crystal	space group	case	functional	result
Sr2ScBiSn2O9	Cmmm	-	r2SCAN	E_f -2.42 eV per atom
Cd2Pd6B	Fm-3m	-	mBEEF	DOS within ~0.2 eV of E_F 0.299 states/eV per atom
Pb3GeSe4	I4/mmm	at the lattice parameters of Pb3SnSe4	PBEsol	median optical transition energy 2.063 eV
Co3Ge2S2	R-3m	-	LDA	DOS within ~0.2 eV of E_F 0.691 states/eV per atom; maximum atom-resolved spin moment 0.000 μ_B; spin polarisation of the electronic states near the Fermi level 14.50 %